Simulation summary

When a tantalum-for-tungsten substitution (Ta_W) (site 1 of 4) in TiW7 (space group Cmmm, no. 65) (7.14% Ta) is calculated with r2SCAN+D3(BJ)-ATM, the density of states within about 0.4 eV of the Fermi energy is 0.563 states/eV per atom.
When a hafnium-for-lanthanum substitution (Hf_La) in cubic Laves phase LaIr2 (1 in 8) is calculated with PW91, the density of states within about 0.4 eV of the Fermi energy is 0.714 states/eV per atom.
When a germanium-for-silicon substitution (Ge_Si) (site 1 of 4) in ZrTi2PtSi4 (space group Pm, no. 6) (1 in 16) is calculated with optB88-vdW, the density of states within about 0.4 eV of the Fermi energy is 0.593 states/eV per atom.
When Pb6C4SnGe (space group C2, no. 5) is calculated with r2SCAN meta-GGA, the density of states within about 0.4 eV of the Fermi energy is 0.201 states/eV per atom.
We ran DFT-LDA on W substituting for Nb in Ta2NbC3 (space group P-3m1) (1 in 4) and found that its density of states within about 0.4 eV of the Fermi energy is 0.325 states/eV per atom.
When NbWS4 (space group Pmma, no. 51) is calculated with GFN1-xTB (tight binding), the density of states within about 0.4 eV of the Fermi energy is 0.551 states/eV per atom.
We ran r2SCAN meta-GGA on WVO4 (space group P21, no. 4) and found that its density of states within about 0.4 eV of the Fermi energy is 0.393 states/eV per atom.
We ran LAK on a boron-for-carbon substitution (B_C) (site 1 of 3) in Nb2CN (space group Pm, no. 6) (1 in 6) and found that its density of states within about 0.4 eV of the Fermi energy is 0.404 states/eV per atom.
When HfTaZr2Nb4W4 (space group Pmm2, no. 25) is calculated with DFT-LDA, the density of states within about 0.4 eV of the Fermi energy is 0.717 states/eV per atom and the ΔH_mix relative to HfZrNb2W2 (Pmma) and TaZrNb2W2 (Pmma) is -2.789 meV/atom.
When the neutral lanthanum vacancy (V_La) in LaScH4 (space group R-3m, no. 166) (24-atom cell) is calculated with DFT (PBE), the density of states within about 0.4 eV of the Fermi energy is 0.314 states/eV per atom.
We ran DFT (PBE) on the neutral tantalum vacancy (V_Ta) (6-fold site) in HfTa2NbC3 (space group R3m, no. 160) (28-atom cell) and found that its density of states within about 0.4 eV of the Fermi energy is 0.360 states/eV per atom.
We ran DFT (PBEsol) on Pd2PtCo3O6 (space group C2/m, no. 12) and found that its density of states within about 0.4 eV of the Fermi energy is 0.288 states/eV per atom.
We ran r2SCAN meta-GGA on Ga4Al3BN4As4 (space group P3m1, no. 156) and found that its density of states within about 0.4 eV of the Fermi energy is 0.099 states/eV per atom.
We ran DFT-LDA on epsilon-Cu3Sn (space group Pmmn, no. 59) and found that its density of states within about 0.4 eV of the Fermi energy is 0.251 states/eV per atom.
When a cerium-for-yttrium substitution (Ce_Y) in YRu2Si2 (space group I4/mmm, no. 139) (1 in 5) is calculated with DFT (PBEsol), the density of states within about 0.4 eV of the Fermi energy is 0.741 states/eV per atom.
We ran LDA (VWN) on a cadmium-for-lithium substitution (Cd_Li) in LiPt2 (space group Fd-3m, no. 227) (1 in 8) and found that its density of states within about 0.4 eV of the Fermi energy is 0.394 states/eV per atom.